Simulation summary

amorphous ternary oxide containing indium and zinc in a mole ratio of 1 to 2, Zn atom (bonded to 4 O; 3.08 Å from the defect) at an O vacancy (charge +2; the missing O was bonded to 2 In and 2 Zn; nearest metals Zn at 2.2 Å, Zn at 2.7 Å, In at 2.8 Å, In at 3.0 Å and Zn at 3.1 Å) / HSE06 on r²SCAN geometries (remark: such values missed their lab check; a learned potential made the glass) / ⁶⁷Zn quadrupolar coupling constant C_Q -18.1 MHz
amorphous multicomponent oxide with In, Ga and Zn cations in a mole ratio of 1:3:2, Zn atom (bonded to 5 O; to 4 O without the defect; 2.34 Å from the defect) at interstitial H (charge -1; as a hydroxyl; nearest metals Zn at 2.3 Å, Zn at 2.4 Å, Ga at 2.6 Å, In at 2.6 Å and In at 3.0 Å) / r2SCAN (remark: such values missed their lab check; a learned potential made the glass; metals trap two of the electrons, and in HSE06 such forms are almost never as stable as charge +1) / ⁶⁷Zn quadrupolar coupling constant C_Q -16.3 MHz / asymmetry η_Q of the quadrupole coupling tensor 0.79
amorphous multicomponent oxide with In, Ga and Zn cations in a mole ratio of 2:1:3, Zn atom (bonded to 4 O at 1.89 to 2.05 Å), sample 5, generated by quenching, no defect introduced / r²SCAN with semicore states (remark: such values missed their lab check; a learned potential made the glass) / ⁶⁷Zn quadrupolar coupling constant C_Q 21.3 MHz
amorphous ternary oxide containing gallium and zinc in a mole ratio of 2 to 1, Zn atom (bonded to 4 O; 3.46 Å from the defect) at an O vacancy holding one H (charge +1; as H on metal; the missing O was bonded to 3 Ga; nearest metals Ga at 1.6 Å, Ga at 2.7 Å, Ga at 3.2 Å, Ga at 3.4 Å and Zn at 3.4 Å) / HSE06 on r²SCAN geometries (remark: such values missed their lab check; a learned potential made the glass) / ⁶⁷Zn quadrupolar coupling constant C_Q 33.6 MHz
amorphous multicomponent oxide with In, Ga and Zn cations in a mole ratio of 1:3:6, Zn atom (with a share of the trapped electrons; neighbours O at 1.90, 2.05 and 2.19 Å; nearest metal Zn at 2.41 Å; 4.21 Å from the defect) at interstitial H (charge -1; as a hydroxyl; nearest metals Zn at 2.6 Å, Zn at 2.6 Å, Zn at 2.6 Å, Ga at 2.6 Å and Zn at 2.8 Å) / LAK on r²SCAN geometries (remark: such values missed their lab check; a learned potential made the glass; it may ionize in a larger cell; metals trap two of the electrons, and in HSE06 such forms are almost never as stable as charge +1; includes a lasting rearrangement of the glass) / ⁶⁷Zn quadrupolar coupling constant C_Q -26.0 MHz / asymmetry η_Q of the quadrupole coupling tensor 0.72
amorphous Ga-Zn oxide (Ga:Zn = 1:1), Zn atom (neighbours O at 1.95, 1.95 and 2.04 Å; H at 1.59 Å; nearest metal Zn at 2.98 Å; 1.59 Å from the defect) at interstitial H (charge -1; as H on metal; nearest metals Zn at 1.6 Å, Ga at 2.1 Å, Ga at 2.4 Å, Zn at 3.0 Å and Zn at 3.1 Å) / LAK on r²SCAN geometries (remark: such values missed their lab check; a learned potential made the glass; usually not the lowest form at this charge) / ⁶⁷Zn quadrupolar coupling constant C_Q -17.0 MHz / asymmetry η_Q of the quadrupole coupling tensor 0.36
amorphous Ga-Zn oxide (Ga:Zn = 5:1), Zn atom (bonded to 5 O at 1.95 to 2.11 Å), defect-free, quenched sample 8 / LAK on r²SCAN geometries (remark: such values missed their lab check; a learned potential made the glass; the sign means little, as η is near 1) / ⁶⁷Zn quadrupolar coupling constant C_Q -12.8 MHz
amorphous multicomponent oxide with In, Ga and Zn cations in a mole ratio of 1:1:4, Zn atom (bonded to 5 O at 1.90 to 2.43 Å), sample 5, generated by quenching, no defect introduced / r²SCAN with semicore states (remark: such values missed their lab check; a learned potential made the glass) / ⁶⁷Zn quadrupolar coupling constant C_Q 29.6 MHz
amorphous In-Zn oxide (In:Zn = 2:1), Zn atom (bonded to 4 O; 3.67 Å from the defect) at an O vacancy holding two H (charge 0; as two H on metals; the missing O was bonded to 3 In and 1 Zn; nearest metals In at 2.0 Å, In at 2.1 Å, In at 2.4 Å, Zn at 2.7 Å and In at 3.3 Å) / HSE06 on r²SCAN geometries (remark: such values missed their lab check; a learned potential made the glass) / ⁶⁷Zn quadrupolar coupling constant C_Q 23.9 MHz
amorphous multicomponent oxide with In, Ga and Zn cations in a mole ratio of 2:1:1, Zn atom (neighbours O at 1.88, 2.05, 2.07 and 2.41 Å; H at 1.80 Å; nearest metal In at 2.83 Å; 1.8 Å from the defect) at an O vacancy holding one H (charge -1; as H on metal; the missing O was bonded to 1 Ga and 2 Zn; nearest metals Zn at 1.6 Å, Ga at 1.6 Å, Zn at 2.6 Å, Zn at 2.7 Å and Zn at 3.4 Å) / LAK on r²SCAN geometries (remark: such values missed their lab check; a learned potential made the glass; it may ionize in a larger cell; metals trap two of the electrons, and in HSE06 such forms are almost never as stable as charge +1) / ⁶⁷Zn quadrupolar coupling constant C_Q 32.6 MHz / asymmetry η_Q of the quadrupole coupling tensor 0.44
amorphous ternary oxide containing indium and zinc in a mole ratio of 1 to 5, Zn atom (bonded to 4 O; 3.19 Å from the defect) at an O vacancy holding one H (charge -1; as H on metal; the missing O was bonded to 2 In and 2 Zn; nearest metals Zn at 1.8 Å, In at 2.3 Å, In at 2.4 Å, Zn at 2.7 Å and Zn at 3.6 Å) / HSE06 on r²SCAN geometries (remark: such values missed their lab check; a learned potential made the glass; it may ionize in a larger cell; metals trap two of the electrons, and in HSE06 such forms are almost never as stable as charge +1) / ⁶⁷Zn quadrupolar coupling constant C_Q -18.8 MHz
amorphous ternary oxide containing gallium and zinc in a mole ratio of 1 to 5, Zn atom (bonded to 3 O and 1 H; to 5 O without the defect; 1.68 Å from the defect) at an O vacancy holding two H (charge 0; as two H on metals; the missing O was bonded to 2 Ga and 1 Zn; nearest metals Ga at 1.8 Å, Zn at 2.0 Å, Ga at 2.8 Å, Zn at 3.2 Å and Zn at 3.3 Å) / HSE06 on r²SCAN geometries (remark: such values missed their lab check; a learned potential made the glass; includes a lasting rearrangement of the glass; the sign means little, as η is near 1) / ⁶⁷Zn quadrupolar coupling constant C_Q -14.5 MHz
a-InGaZnO4 (cooling rate 270 K/ps), Zn atom (bonded to 4 O; 3.81 Å from the defect) at an O vacancy with one H 2.1 Å away (charge -1; as H on metal; the missing O was bonded to 1 Ga and 3 Zn; the metals nearest to the vacant site are Ga at 1.7 Å, Zn at 1.8 Å, Zn at 2.0 Å, Zn at 2.6 Å and Zn at 2.7 Å) / r2SCAN (remark: such values missed their lab check; a learned potential made the glass; it may ionize in a larger cell; metals trap two of the electrons, and in HSE06 such forms are almost never as stable as charge +1; includes a lasting rearrangement of the glass) / ⁶⁷Zn quadrupolar coupling constant C_Q 30.7 MHz / asymmetry η_Q of the quadrupole coupling tensor 0.80
amorphous multicomponent oxide with In, Ga and Zn cations in a mole ratio of 2:1:2, Zn atom (bonded to 4 O at 1.96 to 2.05 Å), sample 7, generated by quenching, no defect introduced / r²SCAN with semicore states (remark: such values missed their lab check; a learned potential made the glass) / ⁶⁷Zn quadrupolar coupling constant C_Q -17.4 MHz
amorphous ternary oxide containing indium and zinc in a mole ratio of 5 to 1, Zn atom (bonded to 4 O; 3.44 Å from the defect) at interstitial H (charge +1; as a hydroxyl; nearest metals Zn at 2.5 Å, In at 2.6 Å, In at 2.6 Å, In at 3.0 Å and Zn at 3.2 Å) / r2SCAN (remark: such values missed their lab check; a learned potential made the glass) / ⁶⁷Zn quadrupolar coupling constant C_Q 22.7 MHz / asymmetry η_Q of the quadrupole coupling tensor 0.42
amorphous multicomponent oxide with In, Ga and Zn cations in a mole ratio of 5:1:3, Zn atom (with a share of the trapped electrons; neighbours O at 2.01, 2.03 and 2.04 Å; nearest metal Zn at 2.66 Å; 1.55 Å from the defect) at an O vacancy (charge 0; the missing O was bonded to 2 In and 2 Zn; nearest metals Zn at 1.6 Å, Zn at 1.7 Å, In at 2.0 Å, In at 2.3 Å and Ga at 3.3 Å) / HSE06 on r²SCAN geometries (remark: such values missed their lab check; a learned potential made the glass; the structure isn't a minimum in HSE06; the sign means little, as η is near 1) / ⁶⁷Zn quadrupolar coupling constant C_Q -11.4 MHz / asymmetry η_Q of the quadrupole coupling tensor 0.82
amorphous multicomponent oxide with In, Ga and Zn cations in a mole ratio of 1:1:2, Zn atom (neighbours O at 1.90, 1.94 and 2.05 Å; H at 1.68 Å; nearest metal Zn at 2.74 Å; 1.68 Å from the defect) at an O vacancy holding two H (charge +2; as one H on metal and a hydroxyl; the missing O was bonded to 1 In, 1 Ga and 2 Zn; nearest metals Zn at 2.0 Å, Zn at 2.0 Å, In at 2.2 Å, Ga at 2.4 Å and Zn at 3.4 Å) / LAK on r²SCAN geometries (remark: such values missed their lab check; a learned potential made the glass) / ⁶⁷Zn quadrupolar coupling constant C_Q 20.1 MHz / asymmetry η_Q of the quadrupole coupling tensor 0.49
amorphous multicomponent oxide with In, Ga and Zn cations in a mole ratio of 5:1:6, Zn atom (bonded to 4 O and 1 H; to 5 O without the defect; 2.22 Å from the defect) at an O vacancy holding one H (charge +1; as H on metal; the missing O was bonded to 2 In and 2 Zn; nearest metals In at 1.8 Å, In at 2.1 Å, Zn at 2.4 Å, Zn at 2.7 Å and Zn at 2.9 Å) / LAK on r²SCAN geometries (remark: such values missed their lab check; a learned potential made the glass; includes a lasting rearrangement of the glass) / ⁶⁷Zn quadrupolar coupling constant C_Q 19.1 MHz
amorphous ternary oxide containing indium and zinc in a mole ratio of 1 to 3, Zn atom (bonded to 4 O; to 5 O without the defect; 3.85 Å from the defect) at an O vacancy (charge +2; the missing O was bonded to 4 Zn; nearest metals Zn at 1.5 Å, Zn at 1.9 Å, Zn at 2.8 Å, Zn at 2.9 Å and Zn at 3.0 Å) / HSE06 on r²SCAN geometries (remark: such values missed their lab check; a learned potential made the glass; includes a lasting rearrangement of the glass) / ⁶⁷Zn quadrupolar coupling constant C_Q -23.3 MHz
amorphous In-Ga-Zn oxide (In:Ga:Zn = 3:2:1), Zn atom (bonded to 4 O; 3.18 Å from the defect) at an O vacancy with two H 2.1 and 4.1 Å away (charge +2; as one H on metal and a hydroxyl; the missing O was bonded to 1 In and 2 Ga; the metals nearest to the vacant site are Ga at 2.4 Å, In at 2.5 Å, Ga at 2.6 Å, In at 3.2 Å and In at 3.3 Å) / r2SCAN (remark: such values missed their lab check; a learned potential made the glass) / ⁶⁷Zn quadrupolar coupling constant C_Q 17.9 MHz / asymmetry η_Q of the quadrupole coupling tensor 0.55
amorphous ternary oxide containing gallium and zinc in a mole ratio of 1 to 2, Zn atom (bonded to 4 O; 3.11 Å from the defect) at an O vacancy (charge +2; the missing O was bonded to 1 Ga and 3 Zn; nearest metals Ga at 1.8 Å, Zn at 2.2 Å, Zn at 2.3 Å, Zn at 2.3 Å and Zn at 3.1 Å) / HSE06 on r²SCAN geometries (remark: such values missed their lab check; a learned potential made the glass) / ⁶⁷Zn quadrupolar coupling constant C_Q 17.7 MHz
amorphous multicomponent oxide with In, Ga and Zn cations in a mole ratio of 4:2:3, Zn atom (bonded to 4 O; 3.99 Å from the defect) at an O vacancy with one H 2.2 Å away (charge -1; as H on metal; the missing O was bonded to 2 In and 2 Ga; the metals nearest to the vacant site are In at 1.5 Å, Zn at 1.7 Å, In at 2.3 Å, Ga at 2.8 Å and Ga at 3.7 Å) / r2SCAN (remark: such values missed their lab check; a learned potential made the glass; metals trap two of the electrons, and in HSE06 such forms are almost never as stable as charge +1) / ⁶⁷Zn quadrupolar coupling constant C_Q 24.4 MHz / asymmetry η_Q of the quadrupole coupling tensor 0.86
amorphous ternary oxide containing indium and zinc in a mole ratio of 1 to 1, Zn atom (bonded to 4 O at 1.90 to 2.02 Å), sample 7, generated by quenching, no defect introduced / r²SCAN with semicore states (remark: such values missed their lab check; a learned potential made the glass) / ⁶⁷Zn quadrupolar coupling constant C_Q 14.2 MHz
amorphous multicomponent oxide with In, Ga and Zn cations in a mole ratio of 3:1:1, Zn atom (bonded to 4 O at 1.87 to 1.98 Å), sample 8, generated by quenching, no defect introduced / LAK on r²SCAN geometries (remark: such values missed their lab check; a learned potential made the glass) / ⁶⁷Zn quadrupolar coupling constant C_Q -14.9 MHz